Crystal, Symmetry, Case, Theory, Result
trigonal Sr2Zn2O2TeSe, No. 156, -, HSE06 with spin–orbit coupling, intrinsic carrier density at 900 K 9.6e+14 cm⁻³
tetragonal YbBi2O4Cl, No. 123, evaluated at temperature T = 300 K, r2SCAN, wavenumber below which vibrational modes carry 50% of the heat current 61 1/cm; wavenumber below which vibrational modes carry 90% of the heat current 314 1/cm